Computed values

Calculations on an O vacancy with added S near the interface of amorphous SiO2 on amorphous InGaZnO4 (6.4 Å into the amorphous InGaZnO4 from interface 1) with TASK (remark: one site in one model; a metastable level in HSE06; the glass itself may hold the carrier; includes a wider rearrangement of the stack; the same calculation in HSE06 missed its lab check) yield a transition level above valence band of amorphous InGaZnO4 (+2/+1) of 1.95 eV. Calculations on near-interface N_O plus F in an a-Al2O3/a-InGaZnO4 stack (z = 6.5 Å into amorphous InGaZnO4, with z = 0 at interface 1) with DFT (r2SCAN) (remark: one site in one model; the glass itself may hold the carrier; includes a wider rearrangement of the stack; its depth differs with its charge; the same calculation in HSE06 missed its lab check) yield a transition level above valence band of amorphous InGaZnO4 (+2/-2) of 1.46 eV and a transition level above valence band of amorphous InGaZnO4 (+1/-2) of 1.42 eV. Calculations on interstitial O near the interface of amorphous HfO2 on amorphous InGaZnO4 (3.8 Å into the amorphous HfO2 from interface 1, bonded to 3 Hf at charge +2, bonded to 1 Ga + 2 Hf + 1 In at charge -2) with HISS (remark: one site in one model; a metastable level in HSE06; the defect moves or rebonds away from this site; its depth differs with its charge; the same calculation in HSE06 missed its lab check) yield a transition level above valence band of amorphous InGaZnO4 (-1/-2) of 1.54 eV.